Computed values

We ran PBE0-D3(BJ)/SMD//B3LYP-D4 with no outer waters and a literature proton hydration energy on the aqueous equilibrium [Sb(C6H6O7)(OH)] + H2O ⇌ [Sb(C6H4O7)(H2O)2]⁻ + H⁺ (ligand, in any protonation state: citrate) (remark: the same calculation in ωB97M-V/SMD missed its lab check; the method's mean absolute error on like measurements is 4.1 log units) and found that its acidity constant pK_a at 25 °C is 7.2.
We ran PBE0-D3(BJ)/SMD//B3LYP-D4 with 12 explicit outer waters on the aqueous protolytic equilibrium [Ru(C2H8N2)(H2O)4]²⁺ ⇄ [Ru(C2H8N2)(OH)(H2O)3]⁺ + H⁺ (ligand, in any protonation state: ethylenediamine) (remark: the same calculation in ωB97M-V/SMD missed its lab check; the method's mean absolute error on like measurements is 2.2 log units) and found that its acidity constant pK_a at 25 °C is 6.7.
We ran r²SCAN-D4/SMD//B3LYP-D4 with no outer waters and a literature proton hydration energy on the reaction [Sr(C6H5O2)(H2O)7]⁺ ⇌ [Sr(C6H4O2)(H2O)6] + H2O + H⁺ in aqueous solution (ligand, in any protonation state: catecholate) (remark: the same calculation in ωB97M-V/SMD missed its lab check; the method's mean absolute error on like measurements is 4.0 log units) and found that its acidity constant pK_a at 25 °C is 10.7.
When the aqueous equilibrium [ScCl2(H2O)5]⁺ ⇌ [ScCl2(OH)(H2O)3] + H2O + H⁺ is calculated with ωB97M-V/C-PCM//B3LYP-D4 with no outer waters and a literature proton hydration energy (remark: the same calculation in ωB97M-V/SMD missed its lab check), the acidity constant pK_a at 25 °C is -3.3.
When the aqueous equilibrium [Pt(C3H4N2)(H2O)3]²⁺ ⇌ [Pt(C3H4N2)(OH)(H2O)2]⁺ + H⁺ (ligand, in any protonation state: pyrazole) is calculated with ωB97M-V/SMD//B3LYP-D4 with 12 explicit outer waters (remark: this method missed its lab check; the method's mean absolute error on like measurements is 1.6 log units), the acidity constant pK_a at 25 °C is 4.7 and the standard reaction free energy ΔG° at 25 °C is 26.7 kJ mol⁻¹.
We ran PBE0-D3(BJ)/SMD//B3LYP-D4 with no outer waters and a literature proton hydration energy on the aqueous-phase deprotonation [Sn(NH2OH)(H2O)4]²⁺ → [Sn(NH2OH)(OH)(H2O)2]⁺ + H⁺ + H2O (ligand, in any protonation state: hydroxylamine) (remark: the same calculation in ωB97M-V/SMD missed its lab check; the method's mean absolute error on like measurements is 4.1 log units) and found that its acidity constant pK_a at 25 °C is 0.1.
We ran ωB97M-V/C-PCM//B3LYP-D4 with no outer waters and a literature proton hydration energy on [FeCl2(H2O)4] = [FeCl2(OH)(H2O)2]⁻ + H2O + H⁺ in water (remark: the same calculation in ωB97M-V/SMD missed its lab check) and found that its acidity constant pK_a at 25 °C is 7.1.
We ran ωB97M-V/SMD//B3LYP-D4 with no outer waters and a literature proton hydration energy on the aqueous equilibrium [Bi(C2H8NO)(OH)(H2O)5]³⁺ ⇌ [Bi(C2H7NO)(OH)(H2O)3]²⁺ + 2 H2O + H⁺ (ligand, in any protonation state: ethanolamine) (remark: this method missed its lab check; the method's mean absolute error on like measurements is 4.1 log units) and found that its acidity constant pK_a at 25 °C is -5.2 and its standard reaction free energy ΔG° at 25 °C is -29.5 kJ mol⁻¹.